amorphous InGaZnO4 generated with a cooling rate of 3 K/ps, O atom (of a hydroxyl; neighbours Ga at 1.97 Å (which has 5 O), In at 2.14 Å (5 O); H at 0.987 Å; 0.99 Å from the defect) at an O vacancy holding two H (charge +2; as one H on metal and a hydroxyl; the missing O was bonded to 3 In and 1 Zn; nearest metals In at 2.1 Å, In at 2.1 Å, In at 2.6 Å, Zn at 2.7 Å and Ga at 3.2 Å) by HSE06 on r2SCAN geometries (remark: such values missed their lab check; a learned potential made the glass) → ¹⁷O C_Q -5.48 MHz, EFG asymmetry parameter η 0.69